| Formula | System | Functional | Remark | A<sub>iso</sub>(²⁹Si) [MHz] | Axial component b of the ²⁹Si hyperfine tensor (A∥ = a + 2b) [MHz] |
|---|---|---|---|---|---|
| diamond cubic elemental silicon | Ga<sub>Si</sub>-Ga<sub>Si</sub>, charge -1, spin 1/2, about D3d symmetry, nucleus: Si with 4 Si at 2.35 to 2.36 Å, 3.75 Å from the atom with the most spin, mean of 6 alike | PBEsol on HSE06 geometries | the isotropic part lacks core polarization | -16.2 | -3.89 |